First-principles data

spinel zinc aluminum sulfide by r2SCAN -> electron Fröhlich coupling constant 0.814, electron polaron binding energy 44 meV, polaron effective mass m*_p (electron) 0.49 m_0, mean polar LO phonon energy 53 meV
BeF4H4LiN (Pna21, no. 33) by r2SCAN -> electron Fröhlich coupling constant 4.88, electron polaron binding energy 293 meV, polaron effective mass m*_p (electron) 2.4 m_0, mean polar LO phonon energy 56 meV